DFT results

Calculations on C_i in CuAu-I GaAlAs2 (chemically ordered alloy, elemental reservoirs (Δμi = 0 for all species)) with rev-vdW-DF2 with HSE06 band edges (remark: a lower state may be missing; not checked against measurements) yield a formation energy (EF = Eg/2) of 4.40 eV and a most stable charge state with the Fermi level at midgap of -1 e.
With r2SCAN+rVV10 with HSE06 band edges, we obtain for Cr_Al in AlSb (aluminum antimonide) (each chemical potential set to the energy per atom of the pure element) (remark: not checked against measurements) a formation energy (EF = Eg/2) of 1.76 eV and a most stable charge state with the Fermi level at midgap of -1 e.
Calculations on Sr_La in hexagonal lanthana [P-3m1] (each chemical potential set to the energy per atom of the pure element) with r2SCAN with HSE06 band edges (remark: not checked against measurements) yield a formation energy (EF = Eg/2) of 2.13 eV and a most stable charge state with the Fermi level at midgap of -1 e.
With rev-vdW-DF2 with HSE06 band edges, we obtain for Ni_i in zinc-blende GeSi [F-43m] (each chemical potential set to the energy per atom of the pure element) (remark: a lower state may be missing; not checked against measurements) a formation energy (EF = Eg/2) of 1.07 eV and a most stable charge state with the Fermi level at midgap of 0.00 e.
Calculations on Hf_Sc in scandium aluminum nitride (ScAl7N8) [Cm] (chemically ordered alloy, elemental reservoirs (Δμi = 0 for all species)) with r2SCAN with HSE06 band edges (remark: not checked against measurements) yield a formation energy (EF = Eg/2) of 0.12 eV and a most stable charge state with the Fermi level at midgap of 1 e.
Calculations on B_As in GaAs (gallium(III) arsenide) (each chemical potential set to the energy per atom of the pure element) with r2SCAN with HSE06 band edges (remark: not checked against measurements) yield a formation energy (EF = Eg/2) of 2.33 eV and a most stable charge state with the Fermi level at midgap of -2 e.
With rev-vdW-DF2 with HSE06 band edges, we obtain for Sb_S in zinc-blende ZnS [F-43m] (each chemical potential set to the energy per atom of the pure element) (remark: not checked against measurements) a formation energy (EF = Eg/2) of 3.42 eV and a most stable charge state with the Fermi level at midgap of -1 e.
Calculations on Al_Zr in Pb2ZrTiO6 (PZT 50/50) [R3m] (each chemical potential set to the energy per atom of the pure element) with HSE06 (remark: a hybrid suits this metal reservoir poorly; not checked against measurements) yield a formation energy (EF = Eg/2) of 2.46 eV, a most stable charge state with the Fermi level at midgap of -1 e, an E_f(q = +3, EF = E_VBM) of 2.65 eV and an E_f(q = -1, EF = E_VBM) of 4.43 eV.
Calculations on Ir_Al in AlAs (aluminum arsenide) (each chemical potential set to the energy per atom of the pure element) with r2SCAN with HSE06 band edges (remark: not checked against measurements) yield a formation energy (EF = Eg/2) of 2.91 eV and a most stable charge state with the Fermi level at midgap of 0.00 e.
With HSE06, we obtain for Hf_Zn in magnesium zinc oxide (MgZnO2) [Pmc21] (chemically ordered alloy, elemental reservoirs (Δμi = 0 for all species)) (remark: a hybrid suits this metal reservoir poorly; not checked against measurements) a formation energy (EF = Eg/2) of -4.96 eV, a most stable charge state with the Fermi level at midgap of 2 e and an E_f(q = +2, EF = E_VBM) of -8.83 eV.
With HSE06, we obtain for Li on Ti's site in rutile TiO2 [P42/mnm] (with the pure elements as reservoirs) (remark: a hybrid suits this metal reservoir poorly; not checked against measurements) a formation energy (EF = Eg/2) of 6.23 eV, a most stable charge state with the Fermi level at midgap of -3 e and an E_f(q = -3, EF = E_VBM) of 11.34 eV.
Calculations on K_In in InP (indium(III) phosphide) (each chemical potential set to the energy per atom of the pure element) with HSE06 (remark: not converged with the cell's size; not checked against measurements) yield a formation energy (EF = Eg/2) of 3.33 eV, a most stable charge state with the Fermi level at midgap of -1 e, an E_f(q = 0, EF = E_VBM) of 3.33 eV, an E_f(q = -1, EF = E_VBM) of 4.03 eV and an E_f(q = -2, EF = E_VBM) of 4.96 eV.